Calculated properties

Na3InAs2 [P21/c] / r2SCAN / r2SCAN E$_g$ w/o SOC: 0.69 eV
Ba$_2$GeSe$_4$ [Ama2] / r2SCAN / r2SCAN E$_g$ w/o SOC: 2.20 eV
δ′-SrSiO$_3$ [P2$_1$/c] / r2SCAN / r2SCAN E$_g$ w/o SOC: 5.48 eV
CsLiSnSe$_2$ [C2/m] / r2SCAN / r2SCAN E$_g$ w/o SOC: 1.58 eV
Cs$_5$Br$_4$Cl [I4/mmm] / r2SCAN / r2SCAN E$_g$ w/o SOC: 5.01 eV
AgScSe$_2$ [R3m] / r2SCAN / r2SCAN E$_g$ w/o SOC: 1.18 eV
C$_6$H$_4$N$_6$O$_8$Pb$_3$ [C2/c] / r2SCAN / r2SCAN E$_g$ w/o SOC: 3.86 eV
Ga$_3$BN$_4$ [Cm] / r2SCAN / r2SCAN E$_g$ w/o SOC: 2.77 eV
Sr3Ga2N4 [C2/c] / r2SCAN / r2SCAN E$_g$ w/o SOC: 2.15 eV
Ba$_2$Ta$_2$TeO$_{10}$ [Pbca] / r2SCAN / r2SCAN E$_g$ w/o SOC: 3.96 eV
Fr$_2$CaSnCl$_6$ [Fm$\bar{3}$m] / r2SCAN / r2SCAN E$_g$ w/o SOC: 3.94 eV
AgV$_3$O$_8$ [P$\bar{3}$m1] / r2SCAN / r2SCAN E$_g$ w/o SOC: 1.00 eV
NaTeO2Cl [P21/m] / r2SCAN / r2SCAN E$_g$ w/o SOC: 3.61 eV
Y$_3$AgGeS$_7$ [P6$_3$] / r2SCAN / r2SCAN E$_g$ w/o SOC: 2.33 eV
C8H24O4P2S [P42/nmc] / r2SCAN / r2SCAN E$_g$ w/o SOC: 4.63 eV
In$_2$O$_3$ [P6$_3$/mmc] / r2SCAN / r2SCAN E$_g$ w/o SOC: 1.25 eV; vs lab value: In2O3 (cubic, Ia-3): band gap 2.8 eV (direct)